Computed values

MACE-MPA-0 (machine-learned potential) run on Bi3Sb3Se4Te5, Vac_Se⁰ (next to 2 Bi and 4 Sb) in a sheet, 30-site supercell, all Δμ = 0 relative to the elemental phases finished: formation energy = 1.4 eV
SCAN run on cubic Hf4C3N (Pm-3m), Vac_Hf⁰ (next to 4 C and 2 N), 32-site supercell, all Δμ = 0 relative to the elemental phases (remark: doubtful: it includes the strain energy of another functional's geometry) finished: formation energy = 6.8 eV
PBEsol run on rutile nickel(II) fluoride, O_i⁰, 24-atom simulation cell, F-rich chemical potentials finished: formation energy = 2.6 eV
PBEsol run on GaIn3N4 (P-43m), neutral In vacancy, 32-atom cell, from the pure elements (remark: doubtful: it includes the strain energy of another functional's geometry) finished: formation energy = 6.0 eV
r2SCAN run on orthorhombic MgSiN2 (Pna21), neutral Mg vacancy, 32-atom cell, from the pure elements (remark: doubtful: it includes the strain energy of another functional's geometry) finished: formation energy = 6.5 eV
PET-MAD-S 1.6 (machine-learned potential) run on ZrTa3Si2 (Pmc21), neutral Ta vacancy (next to 4 Si, 7 Ta and 4 Zr), 24-atom cell, from the pure elements finished: formation energy = 3.1 eV
PBE+D3 run on trigonal aluminum antimonide (P3m1), Vac_Sb⁰, +1% biaxial (0001) strain, 36-atom supercell, Al-rich conditions (remark: doubtful: it includes the strain energy of another functional's geometry) finished: formation energy = 3.4 eV
rev-vdW-DF2 run on trigonal Ge2SbGaTe5 (P3m1), Vac_Sb⁰, 36-site supercell, all Δμ = 0 relative to the elemental phases finished: formation energy = 1.0 eV
rev-vdW-DF2 run on orthorhombic silicon diselenide (Ibam), Se_i⁰, 48-atom simulation cell, Si-rich chemical potentials (remark: doubtful: it includes the strain energy of another functional's geometry) finished: formation energy = 1.5 eV
SevenNet-0 (machine-learned potential) run on hexagonal NiFe (P-6m2), Vac_Fe⁰, 36-atom simulation cell, Ni-rich chemical potentials finished: formation energy = 1.1 eV
PBE+D3(BJ) run on Li4NF (I41/a), neutral F vacancy, 24-atom cell, from the pure elements (remark: doubtful: it includes the strain energy of another functional's geometry) finished: formation energy = 6.3 eV
r2SCAN run on Sb4Se3Te3 (P-1), neutral Te-on-Sb antisite (next to 2 Se and 4 Te), 30-atom cell, from the pure elements (remark: doubtful: it includes the strain energy of another functional's geometry) finished: formation energy = 1.1 eV
rSCAN run on HgZnSe2 (R3m), neutral Zn vacancy, 28-atom cell, from the pure elements (remark: doubtful: it includes the strain energy of another functional's geometry) finished: formation energy = 3.1 eV
PET-OMat-S (machine-learned potential) run on orthorhombic Ca3In2As4 (Pnnm), Vac_Ca⁰ (10-fold site), 36-site supercell, all Δμ = 0 relative to the elemental phases finished: formation energy = 3.7 eV
r2SCAN+rVV10 run on alpha-lithium oxide, Vac_O⁰, 48-atom simulation cell, Li-rich chemical potentials (remark: doubtful: it includes the strain energy of another functional's geometry) finished: formation energy = 1.3 eV
PBEsol run on monoclinic Al3AsSb2 (Cm), Vac_Al⁰ (next to 1 As and 3 Sb), 30-site supercell, all Δμ = 0 relative to the elemental phases (remark: doubtful) finished: formation energy = 2.6 eV